Calculated properties

Formula; Symmetry; Functional; Result
Mn8Ge2B3; Pmmn; DFT (r2SCAN); "Mn 3d PDOS at E_F (states/eV/Mn atom) 0.39; Ge 4s PDOS at E_F (states/eV/Ge atom) 0.018; Ge 4p PDOS at E_F (states/eV/Ge atom) 0.16; B 2p PDOS at E_F (states/eV/B atom) 0.083"
NbCoRu2; Amm2; DFT (r2SCAN); "Nb 4d PDOS at E_F (states/eV/Nb atom) 0.96; Co 3d PDOS at E_F (states/eV/Co atom) 0.94; Ru 4d PDOS at E_F (states/eV/Ru atom) 1.05"
ScHfIr4Si2; Amm2; DFT (r2SCAN); "Sc 3d PDOS at E_F (states/eV/Sc atom) 0.45; Hf 5d PDOS at E_F (states/eV/Hf atom) 0.51; Ir 5d PDOS at E_F (states/eV/Ir atom) 0.64; Si 3p PDOS at E_F (states/eV/Si atom) 0.19"
Mn3Fe3Si2; R3m; DFT (r2SCAN); "Mn 3d PDOS at E_F (states/eV/Mn atom) 0.62; Fe 3d PDOS at E_F (states/eV/Fe atom) 0.41; Si 3p PDOS at E_F (states/eV/Si atom) 0.19"
Hf2MoCo3; P6_3/mmc; DFT (r2SCAN); "Hf 5d PDOS at E_F (states/eV/Hf atom) 0.47; Mo 4d PDOS at E_F (states/eV/Mo atom) 0.58; Co 3d PDOS at E_F (states/eV/Co atom) 0.53"
Fe2TaSn; Fm-3m; DFT (r2SCAN); "Fe 3d PDOS at E_F (states/eV/Fe atom) 0.43; Ta 5d PDOS at E_F (states/eV/Ta atom) 0.17; Sn 5s PDOS at E_F (states/eV/Sn atom) 0.008; Sn 5p PDOS at E_F (states/eV/Sn atom) 0.10"
Ce3PdPt2Sn3; P-62m; DFT (r2SCAN); "Ce 5d PDOS at E_F (states/eV/Ce atom) 0.34; Ce 4f PDOS at E_F (states/eV/Ce atom) 0.48; Pd 4d PDOS at E_F (states/eV/Pd atom) 0.19; Pt 5d PDOS at E_F (states/eV/Pt atom) 0.098; Sn 5s PDOS at E_F (states/eV/Sn atom) 0.057; Sn 5p PDOS at E_F (states/eV/Sn atom) 0.20"
ZnSiP; C2/m; DFT (r2SCAN); "Zn 3d PDOS at E_F (states/eV/Zn atom) 0.001; Si 3p PDOS at E_F (states/eV/Si atom) 0.007; P 3p PDOS at E_F (states/eV/P atom) 0.010"
PdGa6Al; C2/m; DFT (r2SCAN); "Pd 4d PDOS at E_F (states/eV/Pd atom) 0.22; Ga 4s PDOS at E_F (states/eV/Ga atom) 0.081; Ga 4p PDOS at E_F (states/eV/Ga atom) 0.24; Al 3p PDOS at E_F (states/eV/Al atom) 0.15"
NiAuO2; R-3m; r2SCAN+U; "Ni 3d PDOS at E_F (states/eV/Ni atom) 0.38; Au 5d PDOS at E_F (states/eV/Au atom) 0.60; O 2p PDOS at E_F (states/eV/O atom) 0.50"
PtInSb; P4/nmm; DFT (r2SCAN); "Pt 5d PDOS at E_F (states/eV/Pt atom) 0.27; In 5s PDOS at E_F (states/eV/In atom) 0.095; In 5p PDOS at E_F (states/eV/In atom) 0.27; Sb 5s PDOS at E_F (states/eV/Sb atom) 0.11; Sb 5p PDOS at E_F (states/eV/Sb atom) 0.51"
Zn2Cr2O7; C2/c; r2SCAN+U; "Zn 3d PDOS at E_F (states/eV/Zn atom) 0.005; Cr 3d PDOS at E_F (states/eV/Cr atom) 0.11; O 2p PDOS at E_F (states/eV/O atom) 0.029"
Mg4IrIn; C2/c; DFT (r2SCAN); "Ir 5d PDOS at E_F (states/eV/Ir atom) 0.46; In 5s PDOS at E_F (states/eV/In atom) 0.048; In 5p PDOS at E_F (states/eV/In atom) 0.60"
LaHfPt2Al; I-4m2; DFT (r2SCAN); "La 5d PDOS at E_F (states/eV/La atom) 0.87; La 4f PDOS at E_F (states/eV/La atom) 0.12; Hf 5d PDOS at E_F (states/eV/Hf atom) 1.09; Pt 5d PDOS at E_F (states/eV/Pt atom) 0.28; Al 3p PDOS at E_F (states/eV/Al atom) 0.55"
Zr3In; I4/mmm; DFT (r2SCAN); "Zr 4d PDOS at E_F (states/eV/Zr atom) 0.86; In 5s PDOS at E_F (states/eV/In atom) 0.049; In 5p PDOS at E_F (states/eV/In atom) 0.42"
TiMo5; Cmmm; DFT (r2SCAN); "Ti 3d PDOS at E_F (states/eV/Ti atom) 0.50; Mo 4d PDOS at E_F (states/eV/Mo atom) 0.44"